Compound; System; Functional; Remark; Transition level above valence band of amorphous InGaZnO4 (+2/+1) [eV]; Transition level below conduction band of amorphous InGaZnO4 (+2/+1) [eV]; Transition level above valence band of amorphous SiO2 (+2/+1) [eV]; Transition level below conduction band of amorphous SiO2 (+2/+1) [eV]
oxygen vacancy (V_O) close to the interface between amorphous SiO2 and amorphous InGaZnO4 (model 2); layer: amorphous SiO2, distance from interface 2: 3.0 Å, bonded atoms: 2 Si; HSE; "one site in one model; one charge is only metastable; this method missed its lab check"; 3.66; -1.04; 4.55; 2.92